DFT results

K2PdP2 (Cmcm) / r²SCAN+rVV10 / calculated density 3.18 g cm⁻³ / ΔE vs. competing phases -64 meV/atom / cohesive energy E_c 3.30 eV/atom; vs lab value: density = 3.142 g/cm³ (K2PdAs2 type, X-ray)